Simulation summary

1. cubic Cu3ZrSe4 [P-43m]: isotropic Eliashberg theory in PBEsol isotropic Migdal–Eliashberg critical temperature 0.1 K
2. LaGa4 [I4/mmm]: isotropic Eliashberg theory in PBEsol isotropic Migdal–Eliashberg critical temperature 0.5 K
3. cubic thallium monotelluride [Fm-3m]: isotropic Eliashberg theory in PBEsol isotropic Migdal–Eliashberg critical temperature 2.3 K
4. Pd3TlInSe2 [R-3m]: isotropic Eliashberg theory in PBEsol isotropic Migdal–Eliashberg critical temperature 0.2 K
5. cubic La4AlCl3 [Pm-3m]: isotropic Eliashberg theory in PBEsol isotropic Migdal–Eliashberg critical temperature 0.4 K
6. rhombohedral Li2Zr2P3 [R-3m]: isotropic Eliashberg theory in PBEsol isotropic Migdal–Eliashberg critical temperature 0.2 K
7. cubic ordered Mg0.5Hg0.5 [Pm-3m]: isotropic Eliashberg theory in PBEsol isotropic Migdal–Eliashberg critical temperature 0.7 K [experimental value: superconducting temperature 1.4 K (B2, CsCl type)]
8. tetragonal Ra7BaPt [I4mm]: isotropic Eliashberg theory in PBEsol isotropic Migdal–Eliashberg critical temperature 0.0 K
9. Y4GaGe3 [Pmm2]: isotropic Eliashberg theory in PBEsol isotropic Migdal–Eliashberg critical temperature 0.0 K
10. rhombohedral niobium carbide [R-3m]: isotropic Eliashberg theory in PBEsol isotropic Migdal–Eliashberg critical temperature 20.3 K [experimental value: NbC (NaCl type, Fm-3m): superconducting temperature 10.1 K]
11. hexagonal Ti2MoGeC2 [P6_3/mmc]: isotropic Eliashberg theory in PBEsol isotropic Migdal–Eliashberg critical temperature 4.2 K
12. hexagonal BaCuSi [P-6m2]: isotropic Eliashberg theory in PBEsol isotropic Migdal–Eliashberg critical temperature 1.3 K